DFT results

With DFT-r2SCAN, we obtain for TaNbGe2 (P-6m2) a volume of 21.9 Å³ per atom.